SrAuO2 [C2/m] was studied in r2SCAN, where its net spin moment equals 0.00 μB/atom. CuBeGaSe3 [Cc] (window: 150 450) was studied in HSE06, where its position of the strongest Raman peak between 150 and 450 cm⁻¹ (HSE06) equals 198 cm-1, its HSE06 differential Raman cross section per unit volume of the most intense peak between 150 and 450 cm⁻¹ equals 1177.1 10⁻⁹ per cm and steradian, its total Raman dS/dΩ (HSE06, non-LO modes, 150–450 cm⁻¹) equals 2965.2 10⁻⁹ per cm and steradian, its integrated intensity of the strongest Raman peak between 150 and 450 cm⁻¹ relative to the whole spectrum (HSE06) equals 33 % and its maximum phonon frequency ω_max at Γ (HSE06, no NAC) equals 514 cm-1. Within r2SCAN, YCo2Ga3 [P6/mmm] is found to have a transport spin polarization (negative if minority spins dominate) of 0.00 %, an ω_p,min over all directions of 1.37 eV, a plasma frequency maximized over polarization directions of 2.46 eV, a ρλ product of 35.6 10⁻¹⁶ Ω m², a product of bulk resistivity and mean free path along the most favourable axis of 19.9 10⁻¹⁶ Ω m² and a ρ_0λ along the worst transport axis of 58.7 10⁻¹⁶ Ω m². Within MPB, on r²SCAN with the gap of HSE06, double perovskite Sr2ScNbO6 [P2_1/c] is found to have a short-wavelength limit of anomalous group-velocity dispersion in a waveguide of 635 nm. Within Boltzmann equation in r²SCAN, with Mg's mass set to 157.2, Gd3MgO [Pm-3m] (temperature: 300, mass of: Mg, mass: 157.2) (remark: without scattering by electrons or spins; metallic, and in good metals electrons carry most of the heat; the lattice part leaves out scattering by electrons, so may be too high) is found to have a phonon thermal conductivity along the b axis at room temperature from r²SCAN Boltzmann transport calculations with the mass of one atomic species modified of 4.28 W/m·K and a r²SCAN Boltzmann transport lattice thermal conductivity κ_lat along c at room temperature with an artificial mass for one element of 4.28 W/m·K. Within r2SCAN, the CuGaSeS (011) surface [I2_12_12_1] is found to have a γ_surf of 0.50 J m-2. Zn2SnSiP4 [I-4] was studied in r2SCAN, where its formation enthalpy equals -0.33 eV/atom. rubidium niobate (RbNbO3) [P4mm] was studied in HSE06, where its calculated minimum direct band gap equals 4.07 eV and its calculated E_gap with SO coupling equals 3.07 eV. the SrP2 (010) surface [P2_1/c] was studied in r²SCAN+rVV10, where its ionization potential equals 2.99 eV. Zr9Mo4O3 [P63/mmc] was studied in Boltzmann equation in r²SCAN, where its fractional contribution of intermode tunnelling to κ_ph at room temperature from the phonon Boltzmann equation in r2SCAN equals 3.81 % and its mode-averaged phonon linewidth normalized by frequency at room temperature with the r2SCAN meta-GGA equals 0.6 %. Co3PdO6 [P2/m] was studied in r2SCAN, where its net spin moment equals 0.00 μB/atom. alpha-molybdenum disilicide [I4/mmm] was studied in r²SCAN+rVV10, where its transport spin polarization (negative if minority spins dominate) equals 0.00 %, its √⟨v_F²⟩ equals 6.40 10⁵ m/s, its ω_p,min over all directions equals 2.17 eV, its ρλ product equals 58.0 10⁻¹⁶ Ω m², its product of bulk resistivity and mean free path along the most favourable axis equals 49.0 10⁻¹⁶ Ω m² and its ρ_0λ along the worst transport axis equals 63.9 10⁻¹⁶ Ω m². Within r²SCAN0, Cd3BeTe4 [P-43m] is found to have a calculated minimum direct band gap of 2.99 eV, a calculated E_gap with SO coupling of 2.69 eV, a ρ of 5.69 g/cm^3 and an energy relative to the most stable decomposition products of 38 meV atom⁻¹. the Ba2Zn2Sb2O (0001) surface [P6_3/mmc] was studied in r2SCAN, where its γ_surf equals 0.52 J m-2. Within r²SCAN+rVV10, the ZnAl2Se2S2 (100) surface [C2] is found to have an ionization potential of 6.25 eV. Within TASK, CdGaAsS [R3m] is found to have a calculated E_g^dir − E_g (TASK) of 0.00 eV.